Computed values

Q: What does DFT-r2SCAN give for As2 Cd2 P1 Sb1 Si2 (#5) (uniaxial strain ε = +2% along [010])?
A: The strain energy E_s is 2.032 meV atom⁻¹ and the applied uniaxial stress (σ > 0 for tension) is 1.338 GPa.

Q: What does DFT-r2SCAN give for Br2 Cl1 In1 Sr1 (#11) (-2.4% isotropic strain within the (001) plane)?
A: The strain energy E_s is 3.425 meV atom⁻¹ and the average in-plane stress (tensile positive) is -0.684 GPa.

Task: estimate the rev-vdW-DF2 result for GeS₂ (germanium disulfide) (#122) (-1.2% isotropic strain within the (110) plane) (remark: doubtful: it relaxed to a cell whose proportions differ from the given one's by over 8%).
Answer: strain energy E_s 1.166 meV atom⁻¹ and average in-plane stress (tensile positive) -0.671 GPa

Task: estimate the optB88-vdW result for Ba2 Ga1 Nb1 O6 (#225) (ε_biax = +3% in the (111) plane, all other strains zero).
Answer: strain energy E_s 26.65 meV atom⁻¹ and average in-plane stress (tensile positive) 9.741 GPa

Task: estimate the rSCAN result for delafossite silver indium oxide (#166) (uniaxial strain ε = -2% along [112̄0]).
Answer: strain energy E_s 2.905 meV atom⁻¹ and applied uniaxial stress (σ > 0 for tension) -2.970 GPa

Task: estimate the SevenNet-l3i5 (machine-learned potential) result for In1 O1 Sr3 (#221) (-2% isotropic strain within the (001) plane).
Answer: strain energy E_s 5.106 meV atom⁻¹ and average in-plane stress (tensile positive) -1.469 GPa

Q: What does DFT-PBEsol give for thortveitite-type scandium pyrogermanate (+1.5% isotropic strain within the (100) plane)?
A: The strain energy E_s is 3.024 meV atom⁻¹ and the average in-plane stress (tensile positive) is 2.580 GPa.

Q: What does DFT-PBEsol give for Ca1 F6 La1 Na1 (#143) (-2% isotropic strain within the (0001) plane)?
A: The strain energy E_s is 4.209 meV atom⁻¹ and the average in-plane stress (tensile positive) is -2.604 GPa.

Q: What does DFT-PBEsol give for Bi1 Na2 O6 Ta1 (#146) (-0.8% isotropic strain within the (101̄0) plane)?
A: The strain energy E_s is 1.222 meV atom⁻¹ and the average in-plane stress (tensile positive) is -1.994 GPa.

Task: estimate the DFT-r2SCAN result for Ge3Si (P-4m2) (+3% uniaxial strain along [001]).
Answer: strain energy E_s 7.010 meV atom⁻¹ and applied uniaxial stress (σ > 0 for tension) 3.561 GPa

Q: What does DFT-r2SCAN give for In2GaAlSb3As (P1) (-1% biaxial strain in the (001) plane)?
A: The strain energy E_s is 1.543 meV atom⁻¹ and the average in-plane stress (tensile positive) is -0.829 GPa.

Q: What does DFT-PBEsol give for Ge8 Si1 Sn3 (#156) ([112̄0]–[0001] shear strain: +6.75%)?
A: The strain energy E_s is 10.43 meV atom⁻¹ and the shear stress σ_s is 1.865 GPa.